Simulation summary

amorphous Si₃N₄ with surface densities of 4.3 NH₂ and 4.3 NH per nm², reaction [C2H3O2]* + Mo(NMe2)4 → NMe2* + [C2H3O2]Mo(NMe2)3 (Mo(NMe2)4 = tetrakis(dimethylamido)molybdenum) at a full inhibitor layer of acetic acid (bound by AcOH + NH2* → C2H3O2* + NH3; 4.3 per nm²), A = 1.16 nm² per cell
functional: rev-vdW-DF2//r2SCAN+rVV10
remark: not checked against measurements; its edge-sharing tetrahedra may be unusually reactive; one patch of a glass that a learned potential made; the slab has a lower form
ETS − E(separated reactants): 1.77 eV
activation barrier relative to the adsorbed state: 2.37 eV
reaction energy before product desorption, relative to the separated reactants: -0.26 eV
ΔE_rxn (separated reactants → separated products): 0.35 eV

methylated amorphous SiO2 (a model of SiOCH), with 2.8 Si-CH3 and 1.4 OH per nm², reaction O-H* + SiMe2(NMe2)2 → O-SiMe2(NMe2)* + HNMe2 (SiMe2(NMe2)2 = bis(dimethylamino)dimethylsilane), 1.45 nm² cell
functional: ωB97M-V//r2SCAN+rVV10 with a CCSD(T) cluster correction
remark: r2SCAN+rVV10 missed its lab check on barriers; one patch of a glass that a learned potential made; the slab may have a lower form
ETS − E(separated reactants): -0.41 eV

OH-terminated amorphous Al₂O₃ (7.2 OH nm⁻²), reaction Ru(tmm)(CO)3 → Ru(tmm)(CO)2* + CO (Ru(tmm)(CO)3 = tricarbonyl(trimethylenemethane)ruthenium) at a full inhibitor layer of (dimethylamino)trimethylsilane (bound by SiMe3(NMe2) + H* → SiC3H9* + C2H7N; 2.7 per nm²), less one molecule per cell,, A = 1.11 nm² per cell
functional: HSE06-D3(BJ)//r2SCAN+rVV10
remark: not checked against measurements; one patch of a glass that a learned potential made; the slab has a lower form
ETS − E(separated reactants): 0.99 eV
activation barrier relative to the adsorbed state: 1.80 eV
ΔETS, inhibited minus uninhibited surface, each at its best site: 0.24 eV
reaction energy before product desorption, relative to the separated reactants: 0.92 eV
ΔE_rxn (separated reactants → separated products): 0.95 eV

bare Ru(0001) slab, reaction C3H8ClSi* + H2O → SiMe3Cl + OH* at a full inhibitor layer of chlorotrimethylsilane (bound by SiMe3Cl → SiC3H8Cl* + ½ H2; 1.9 per nm²), A = 1.57 nm² per cell
functional: r2SCAN+rVV10
remark: this method missed its lab check on layers' densities and losses; a barrierless path may exist; some of the layer's molecules broke further as it was packed; the reference surface relaxed to a lower form; the surface rearranged as it relaxed
ETS − E(separated reactants): 0.87 eV